Calculated properties

- amorphous Al$_{2}$O$_{3}$ with 7.2 OH per 100 Å² of surface, reaction [C6H6N]* + WCl5 → Cl* + [C6H6N]WCl4 at a full inhibitor layer of aniline (bound by aniline + OH* → C6H6N* + H2O; 4.5 per nm²), 1.11 nm² surface unit cell: r²SCAN+rVV10 (remark: one patch of a glass that a learned potential made; the slab has a lower form) Bader charge of the reacting Al atom at the transition state 2.58 e, Bader charge of the reacting N atom at the transition state -1.28 e, Bader charge of the reacting W atom at the transition state 2.07 e, Bader charge of the reacting Cl atom at the transition state -0.77 e